Computed values

Q: What does r2SCAN+rVV10 give for the (001) surface of Y2FeC2 in C2/m (11.3 Å film)?
A: The DOS within ~0.2 eV of E_F is 0.497 states/eV per atom, the spin polarization near E_F is 5.55 % and the highest spin magnetic moment among all atomic sites is 1.514 Bohr magnetons.

Task: estimate the TM result for an arsenic atom occupying a silicon lattice site (site 3 of 9) in Si₉Sn₇ in No. 8 (1 of 27 replaced).
Answer: calculated energy gap between occupied and unoccupied states 0.000 eV

Q: What does PBEsol+DMFT give for Br₆Li₂MnTl in No. 2?
A: The largest lasting magnetic moment of any d shell in the paramagnetic regime is 4.201 Bohr magnetons and the largest instantaneous d-electron local moment is 4.286 Bohr magnetons.

Task: estimate the LDA result for a cobalt atom occupying a bismuth lattice site in Bi₂O₆Sr in No. 162 (1 of 6 replaced).
Answer: net spin magnetic moment per cell 2 Bohr magnetons and highest spin magnetic moment among all atomic sites 1.177 Bohr magnetons

Task: estimate the HSE03 result for the (001) surface plane of AgHfSc in No. 62 (6.0 Å thick layer) (remark: doubtful: it includes the strain energy of another functional's geometry).
Answer: surface energy 2.18 J m⁻²

Task: estimate the r2SCAN+D3(BJ) result for a phosphorus atom occupying a sulfur lattice site (site 3 of 5) in S₁₀Ti₂Zr₃ in No. 2 (1 of 20 replaced).
Answer: substitutional energy 2.87 eV

Q: What does optPBE-vdW give for GeTaTi in No. 189?
A: The ΔE_f is -0.44 eV per atom.

Task: estimate the r2SCAN result for Au₃CaSn₃ in No. 11.
Answer: shortest interatomic contact 2.758 Å

Q: What does BEEF-vdW give for V2NbMoTe8 in Pmm2?
A: The DOS within ~0.4 eV of E_F is 0.556 states/eV per atom, the spin polarization near E_F is -5.48 % and the highest spin magnetic moment among all atomic sites is 1.010 Bohr magnetons.

Task: estimate the PBEsol result for Mo₄NbP₆Ta in No. 187.
Answer: DOS within ~0.4 eV of E_F 0.420 states/eV per atom

Q: What does r2SCAN+D3(BJ) give for a 2D slab of Hf₂S₈SnZr in No. 12 (1-layer-thick film)?
A: The hole conductivity effective mass (directional harmonic mean) is 0.379 m_0.

Task: estimate the PBEsol result for Se substituting for Te (4-fold site) in Rh3Te8 in R-3 (1 in 24).
Answer: substitutional energy 0.17 eV

Task: estimate the r2SCAN result for a ruthenium atom occupying a gallium lattice site in chalcopyrite AgGaSe₂ in No. 122 (1 of 10 replaced).
Answer: cell parameter a 6.010 Å, unit-cell parameter c 10.99 Å, average distance from the dopant site to its 4 nearest neighbors 2.389 Å and relative variation of the volume per atom -0.273 %

Q: What does PBEsol give for BGaNb₂ in No. 194?
A: The atomic volume is 14.8 Å^3/atom.

Task: estimate the r2SCAN result for a cadmium atom occupying a calcium lattice site in Ca₂SrZn₂ in No. 127 (25% Cd substitution).
Answer: cell parameter a 8.081 Å, unit-cell parameter c 4.576 Å, average distance from the dopant site to its 11 nearest neighbors 3.314 Å and relative variation of the volume per atom -3.501 %

Q: What does PBEsol give for a nitrogen atom occupying an oxygen lattice site (site 4 of 4) in BaO₉Sr₂Ti₃ in No. 123 (11.1% N substitution)?
A: The net spin magnetic moment per cell is 1 Bohr magnetons and the highest spin magnetic moment among all atomic sites is 0.281 Bohr magnetons.